According to r2SCAN+D4, F6O4S3 (P1, No. 1) has an E_form of -1.57 eV atom⁻¹. According to r²SCAN, H6Li3Pt (R-3c, No. 167) has an E_form of -0.35 eV atom⁻¹. According to HSEsol, AuBr6CuRb2 (C2/m, No. 12) has an E_form of -0.98 eV atom⁻¹. According to r²SCAN, AuF5Pd (Cm, No. 8) has an E_form of -1.24 eV atom⁻¹. According to r²SCAN, AlCuY (P-62m, No. 189) has an E_form of -0.49 eV atom⁻¹. At the r²SCAN level, BeCl4Cs2 (P2_1/m, No. 11) shows an E_form of -2.10 eV atom⁻¹. At the r2SCAN+U level, Co2Cs5F12 (R3m, No. 160) shows an E_form of -2.61 eV atom⁻¹. According to r²SCAN, Ta5Zn18 (P4/mmm, No. 123) (spin-restricted) has an E_form of -0.04 eV atom⁻¹.